We ran HSE06 on beta-hafnium molybdate (space group C2/c, no. 15) (-1.5% axial strain in the [100] direction) and found that its wavenumber of the lowest-lying optical phonon at the Brillouin zone centre (negative if imaginary) is 70.80 cm-1.